Computed values

Ar in Im-3m, at 2 GPa
functional: HSE06+BSE
binding energy of the lowest direct exciton: 1.825 eV
energy of the lowest bright exciton: 8.750 eV
refractive index at 589 nm with excitons: 1.501
lab value: Ar (fcc, Fm-3m) at ambient pressure: exciton binding energy 2.36 eV (Wannier series Rydberg, fitted for n >= 2); Ar (solid, Fm-3m) at ambient pressure: refractive index 1.29 (at 488 nm, 60 K)

CaPd3Ge in Imma
functional: r²SCAN+rVV10
density of states within about 0.2 eV of the Fermi level: 0.421 states/eV per atom

ordered PbGe0.4Sn0.6 in Imm2
functional: DFT-r2SCAN
lattice constant a: 4.623 Å
lattice constant b: 4.651 Å
lattice constant c: 33.37 Å
density: 7.115 g/cm³
mean distance to the nearest neighbour: 2.818 Å
shortest distance from Sn to its first shell of neighbours: 2.729 Å

ordered Cd0.625Hg0.375Se0.75Te0.25 in R3m
functional: DFT-HSE06
calculated smallest direct gap: 0.160 eV

TiAu4Zn3 in I4/mmm
functional: SevenNet-l3i5 (machine-learned potential)
formation energy: -0.26 eV per atom

Al3NAs2 in P3m1, on the lattice of Ga3NAs2
functional: DFT-HSE06
calculated band gap: 0.00 eV

ordered Cd0.5Hg0.5Se in P4/mmm, with the lattice vectors of CdHgS2
functional: DFT (LDA)
bulk modulus: 147 GPa

CrPt6Sn in P4/mmm
functional: PET-OMat-S (machine-learned potential)
volume: 15.9 Å³ per atom

Sr3AsClBr2 in P4/mmm
functional: revPBE0
calculated band gap: 3.09 eV

Fr9Bi2Sb in Immm
functional: mBEEF
calculated smallest direct gap: 0.535 eV

ordered Ga0.6Al0.4P0.2Sb0.8 in R3m, uniaxial [11-20] strain of -2.4%
functional: DFT (LDA)
density of states within about 0.2 eV of the Fermi level: 0.027 states/eV per atom

SrTaNO2 in Ima2
functional: vdW-DF2
remark: doubtful: it includes the strain energy of another functional's geometry
formation energy: -2.78 eV per atom

Sr3VN3 in Cmcm
functional: DFT-PBEsol
mean electron effective mass: 0.98 electron masses

GeSiO4 in P-421m, -0.8% biaxial strain in the (001) plane
functional: rigid-ion Morse (force field)
energy relative to the unstrained cell: 1.671 meV/atom
mean in-plane stress, positive in tension: -3.858 GPa

FeAl2B2 in P4/mbm
functional: PBEsol+SOC
density of states within about 0.2 eV of the Fermi level: 0.372 states/eV per atom
largest spin moment on one atom: 0.169 μB
largest orbital moment on one atom, in size: 0.001 μB

ScNi2 in Fd-3m, 2.5 GPa
functional: r²SCAN+rVV10
density of states within about 0.2 eV of the Fermi level: 0.655 states/eV per atom